Computed values

Calculations on the gas-phase reaction Hf(SiH3)Cl3 → HfCl3 + SiH3 with ωB97M-V//PBE0-D3(BJ) (remark: not checked against measurements) yield a BDE at 298 K of 256.6 kJ mol⁻¹, a ΔGr at 298 K and 1 bar of 211 kJ mol⁻¹, a ΔGr at 500 K and 1 bar of 178 kJ mol⁻¹ and a ΔGr at 700 K and 1 bar of 147 kJ mol⁻¹.
Calculations on the gas-phase reaction InMe2(hfac) → InMe2 + hfac (hfac: hexafluoroacetylacetonato) with ωB97M(2)//PBE0-D3(BJ) (remark: not checked against measurements) yield a BDE at 298 K of 436.1 kJ mol⁻¹.
With CCSD(T)//PBE0-D3(BJ), we obtain for the gas-phase reaction BCl2(NSi2H6) → BCl2 + NSi2H6 (NSi2H6: disilylamido) (remark: not checked against measurements) a BDE at 298 K of 570.1 kJ mol⁻¹.
Calculations on the gas-phase reaction Mn(triaz)2 → Mn(triaz) + triaz (triaz: 1,3-diisopropyltriazenido) with ωB97M-V//PBE0-D3(BJ) (remark: not checked against measurements) yield a BDE at 298 K of 396.0 kJ mol⁻¹, a ΔGr at 298 K and 1 bar of 335 kJ mol⁻¹, a ΔGr at 500 K and 1 bar of 290 kJ mol⁻¹ and a ΔGr at 700 K and 1 bar of 245 kJ mol⁻¹.